Calculated properties

splitting of adsorbed Ta(NH₂)F into adsorbed Ta(NH)F and one hydrogen adatom on the nitrogen-terminated (101̄1) plane of epsilon-phase TaN / optB88-vdW//rev-vdW-DF2 (remark: this method puts whole depositions too far uphill) / ΔEr (each adsorbed species calculated separately): -0.98 eV
La-doped HfO₂/SiO₂/Si(001), O atom (bonded to 3 Hf at 2.06 to 2.25 Å and 1 La at 2.49 Å; 2.5 Å into the amorphous HfO2 from the SiO2/HfO2 interface nearest the channel's lower face) in a stack / HSE06 (remark: one small model of the interface) / ground-state IAO charge of O: -0.75 e
the gas-phase dissociation GeF2Br⁺ → GeFBr⁺ + F / ωB97M-V//ωB97X-D3(BJ) (remark: not checked against measurements) / E_diss at 0 K: 4.22 eV
AgZr₂ (I4/mmm), r2SCAN structure / r2SCAN + SOC + Boltzmann transport with a constant relaxation time (remark: the same calculation in r2SCAN missed its lab check on Hall coefficients for a constant mean free path; the mean Hall coefficient's sign depends on the scattering that is assumed) / weak-field ordinary Hall coefficient at 295 K with the magnetic field along the a axis: 5.06 ×10⁻¹⁰ m³/C / ordinary part of the weak-field Hall coefficient at 295 K for H//c (RH < 0 if electron-like): 1.16 ×10⁻¹⁰ m³/C / directional mean of the ordinary Hall coefficient for ωcτ ≪ 1 at 295 K (RH < 0 for electrons): 3.76 ×10⁻¹⁰ m³/C
polar orthorhombic (Pca21) HfO₂ with Sn on 6.25% of the cation sites, (111) film at +2% biaxial strain, one quasi-random Hf30Sn2O64 cell / r2SCAN+rVV10 (remark: not checked against measurements) / mean static dielectric constant at fixed strain: 23.2 / low-frequency dielectric constant along the growth direction at constant strain: 21.2 / average high-frequency dielectric constant ε∞: 4.70 / εaa(0) at fixed strain, a being the long axis: 19.1 / b-axis static k value at fixed strain: 25.0 / static relative permittivity εr along the polar c-axis at constant strain: 25.3
gaseous B(allyl)Cl2, name: (allyl)dichloroborane / CCSD(T)//ωB97X-D3(BJ) (remark: not checked against measurements) / first vertical ionization energy: 10.01 eV / IE_ad: 9.49 eV / EA_adiab: 0.33 eV / anion VDE: 2.67 eV
silver (Ag) (Fm3̄m), Cl interstitial (Clᵢ) / r2SCAN + defect scattering theory / residual resistivity per atomic percent in the dilute limit: 7.20 μΩ cm per at.%
hexagonal 2H-WS₂ (P63/mmc) with S sites 1.56% occupied by N (5.7×10²⁰ dopants/cm³), bulk layered crystal, periodic array of neutral dopants, at the undoped r2SCAN+rVV10 lattice, no spin-orbit coupling / TASK on r2SCAN+rVV10 geometries (remark: not checked against measurements) / dopant-induced shift of the lowest CBM sublevel: 0.024 eV / unfolding weight of the lowest-energy CBM sublevel: 61 % / E(2nd-lowest split CBM level, doped) − E_CBM(undoped): 0.089 eV / spectral weight of the second-lowest CBM-derived level: 33 %
gas-phase dissociative ionization e⁻ + Si(allyl)H3 → Si(allyl)H2⁺ + H + 2 e⁻ / B2GP-PLYP-D3(BJ)//ωB97X-D3(BJ) (remark: not checked against measurements) / thermodynamic threshold energy at 0 K: 10.32 eV
RuCl₃* → RuCl₂* + Cl* on Ru(0001) / harmonic transition-state theory on r2SCAN+rVV10//rev-vdW-DF2 (remark: the same calculation in rev-vdW-DF2 missed its lab check on barriers; no saddle, as the path falls straight to the products) / log10 of the forward rate coefficient in s⁻¹ at 200 °C: 13.0 / log10 of the forward rate coefficient in s⁻¹ at 300 °C: 13.1 / log10 of the forward rate coefficient in s⁻¹ at 400 °C: 13.1 / log10 of the backward rate constant in site⁻¹ s⁻¹ at 300 °C and unit coverages: 5.0
monoclinic hafnium oxide (P2₁/c), Li-on-Hf substitution (Li(Hf)), net spin 3 μB at charge +2 and 2 μB at charge +1 / HSE06 (remark: the same atoms are lower as another defect; the spin is unsure; the host also self-traps holes; from an extrapolated curve; such barriers missed their lab check, and real ones can be far lower) / classical thermal barrier for hole capture from the 1D configuration-coordinate model, starting charge state +1: 0.16 eV / Marcus activation energy for hole capture by the defect in charge state +1: 0.17 eV
bare Si(100), with buckled dimers (p(2×2)), surface Si atom (bonded to 3 Si, and to Ge of the adsorbate; 0.4 Å below the adsorbate-free surface's top heavy atom) beside reacted GeCl4 (split into Cl2Ge (on Si) and 2 × Cl (on Si)), coverage 0.85 per nm² / r2SCAN ΔSCF on r2SCAN+rVV10 geometries (remark: its lab check passed, but had no case like this; other products may be lower) / Si 2p3/2 BE (vs. E_vac of the adsorbate-free surface, one-point calibration to experiment): 104.20 eV / Si 2p3/2 CLS relative to the substrate component: -0.04 eV / initial-state Si 2p3/2 chemical shift referenced to the substrate signal: -0.07 eV / final-state contribution to the Si 2p3/2 core-level shift relative to the substrate peak: 0.03 eV